DFT results

Q: What does r²SCAN+rVV10 give for Sr8Sb5Br (space group I-4)?
A: The formation energy is -1.4 eV per atom.